DFT-PBEsol gives an atomically thin sheet of ordered PtSe1.5S0.5 a heat of formation of -0.38 eV/atom.